{"formula": "wurtzite Al0.67Sc0.33N(0001) capacitor with short-circuited Pt(110) electrodes", "case": "8 cation planes thick, ordered alloy with zigzag chains of the rarer cation, fcc Pt strained to fit the film, abrupt single-domain model, at the interface that the polarization points toward", "xc": "r²SCAN+rVV10", "remark": "not checked against measurements; the electrode is strained by up to 6.5%", "areal density of contacts from the film's Sc to the electrode's Pt [per nm²]": 13.3, "shortest length of contacts from the film's Sc to the electrode's Pt [Å]": 2.74, "mean length of contacts from the film's Sc to the electrode's Pt [Å]": 3.01}